Computed values

We ran hybrid DFT (HSE06) on the (110) surface of tetragonal CeC2 in I4/mmm (7.9 Å film) and found that its work function Φ is 2.4 eV. As measured, CeC2 (I4/mmm) has a work function of 2.49 eV.
We ran HSE12s on the (100) surface of Ag2GeS2Se in Cmc21 (5.9 Å film) and found that its theoretical minimum vertical band gap is 2.635 eV.
We ran HSE12s on a palladium dopant on a copper site (Pd_Cu) in Pt₅Cu₂Ga in Pbam (1 of 8 replaced) and found that its N(E) within ~0.4 eV of E_F is 0.405 states/eV per atom.
We ran DFT (r2SCAN) on Au₃Sn₂Ge₂ in C2/m and found that its heat of formation is 0.0 eV per atom.